DFT results

r2SCAN meta-GGA run on LaIr2SnP (P4/nmm), 193Ir Mössbauer spectrum finished: average isomer shift relative to Ir metal = -0.24 mm/s
r2SCAN meta-GGA run on CaIr2P (I41/amd), 193Ir Mössbauer spectrum finished: average isomer shift relative to Ir metal = 0.66 mm/s
r2SCAN meta-GGA run on V2CoNiIr2Al2 (P-4m2), 193Ir Mössbauer spectrum finished: average isomer shift relative to Ir metal = 1.28 mm/s
r2SCAN meta-GGA run on La₂CrIr₃As₄ (P4̄m2), 193Ir Mössbauer parameters finished: average isomer shift relative to Ir metal = -0.22 mm/s
r2SCAN meta-GGA run on WRhIr4 (Cmmm), 193Ir Mössbauer spectrum finished: average isomer shift relative to Ir metal = 0.34 mm/s
r2SCAN meta-GGA run on Mg5ZrIr6 (Cmmm), 193Ir Mössbauer spectrum finished: average isomer shift relative to Ir metal = 0.05 mm/s
r2SCAN meta-GGA run on Rb₂Ir₃NbO₁₂ (C2), 193Ir Mössbauer parameters finished: average isomer shift relative to Ir metal = 0.47 mm/s
r2SCAN meta-GGA run on Sc₂Zr₂Ir₃ (R3̄m), 193Ir Mössbauer parameters finished: average isomer shift relative to Ir metal = 1.86 mm/s
r2SCAN meta-GGA run on Ti₂CoIr₂PdAl₂ (P4̄m2), 193Ir Mössbauer parameters finished: average isomer shift relative to Ir metal = 1.16 mm/s
r2SCAN meta-GGA run on Sc2NiIr3Si4 (P-4m2), 193Ir Mössbauer spectrum finished: average isomer shift relative to Ir metal = 1.13 mm/s
r2SCAN meta-GGA run on Sr₃Ir₃Si₂ (Pnma), 193Ir Mössbauer parameters finished: average isomer shift relative to Ir metal = 1.19 mm/s
r2SCAN meta-GGA run on Ir₄Ga₈B (I4₁/acd), 193Ir Mössbauer parameters finished: average isomer shift relative to Ir metal = -0.22 mm/s
r2SCAN meta-GGA run on Ho₃Ir₃Ga₈ (Immm), 193Ir Mössbauer parameters finished: average isomer shift relative to Ir metal = -0.22 mm/s
r2SCAN meta-GGA run on BaIr12B6 (R-3m), 193Ir Mössbauer spectrum finished: average isomer shift relative to Ir metal = -0.36 mm/s
r2SCAN meta-GGA run on Zr₂Ir₂SbAs (Pm), 193Ir Mössbauer parameters finished: average isomer shift relative to Ir metal = 0.30 mm/s
r2SCAN meta-GGA run on MoIr3Al2 (P4/mmm), 193Ir Mössbauer spectrum finished: average isomer shift relative to Ir metal = 0.16 mm/s
r2SCAN meta-GGA run on Ti2RhIr5 (Pbam), 193Ir Mössbauer spectrum finished: average isomer shift relative to Ir metal = 0.82 mm/s
r2SCAN meta-GGA run on La2Ir4SnSb3 (P-4m2), 193Ir Mössbauer spectrum finished: average isomer shift relative to Ir metal = -0.66 mm/s
r2SCAN meta-GGA run on La5Ir6In11 (Cmmm), 193Ir Mössbauer spectrum finished: average isomer shift relative to Ir metal = 0.27 mm/s
r2SCAN meta-GGA run on Ti₂CoNiIr₂Ga₂ (P4̄m2), 193Ir Mössbauer parameters finished: average isomer shift relative to Ir metal = 0.93 mm/s
r2SCAN meta-GGA run on CaIr2GaSi (P4/nmm), 193Ir Mössbauer spectrum finished: average isomer shift relative to Ir metal = 0.71 mm/s
r2SCAN meta-GGA run on Fe₄Ir₃Pd (Pmmm), 193Ir Mössbauer parameters finished: average isomer shift relative to Ir metal = 0.45 mm/s
r2SCAN meta-GGA run on TiIr₂ (Cmmm), 193Ir Mössbauer parameters finished: average isomer shift relative to Ir metal = 0.84 mm/s
r2SCAN meta-GGA run on MgIr₂Zn₃Ge₂ (P3m1), 193Ir Mössbauer parameters finished: average isomer shift relative to Ir metal = 0.22 mm/s
r2SCAN meta-GGA run on Ca₂Ir₄Ge₃As (P4̄m2), 193Ir Mössbauer parameters finished: average isomer shift relative to Ir metal = 0.10 mm/s
r2SCAN meta-GGA run on FeRhIr2 (Pmm2), 193Ir Mössbauer spectrum finished: average isomer shift relative to Ir metal = 0.46 mm/s
r2SCAN meta-GGA run on Ir₆ZnGa₅ (Cmmm), 193Ir Mössbauer parameters finished: average isomer shift relative to Ir metal = -1.26 mm/s
r2SCAN meta-GGA run on AmIrIn (P6̄2m), 193Ir Mössbauer parameters finished: average isomer shift relative to Ir metal = 1.27 mm/s
r2SCAN meta-GGA run on Mg2Ta2Ir3 (R-3m), 193Ir Mössbauer spectrum finished: average isomer shift relative to Ir metal = 1.24 mm/s
r2SCAN meta-GGA run on RuIr₃Ga₄ (Pmmm), 193Ir Mössbauer parameters finished: average isomer shift relative to Ir metal = -1.16 mm/s
r2SCAN meta-GGA run on La₂Ir₄ZnSb₃ (P4̄m2), 193Ir Mössbauer parameters finished: average isomer shift relative to Ir metal = -0.55 mm/s
r2SCAN meta-GGA run on Gd2Ir3Ge5 (Ibam), 193Ir Mössbauer spectrum finished: average isomer shift relative to Ir metal = -0.03 mm/s